crystal  system  theory  remark  reaction energy from total electronic energies [eV]  Δ$_{r}$G at 200 °C, p$_{i}$ = 1 bar for every gas [eV]  Δ$_{r}$G at 300 °C, p$_{i}$ = 1 bar for every gas [eV]  Δ$_{r}$G at 400 °C, p$_{i}$ = 1 bar for every gas [eV]
the reaction Ru(EtCp)(dmpd)(g) + 14 HCOOH(g) → Ru(s) + 28 CO(g) + 24 H2(g)  dmpd: 2,4-dimethylpentadienyl  r2SCAN+rVV10//rev-vdW-DF2  this method missed its lab check, putting depositions too far uphill  38.64  7.93  2.83  -2.31